DFT results

Calculations on LaMgSi2 (space group Cmmm) with DFT (r2SCAN) yield an energy of formation of -0.62 eV/atom. With r2SCAN+rVV10, we obtain for Al2HfS5 (space group P-1) an energy of formation of -1.40 eV/atom.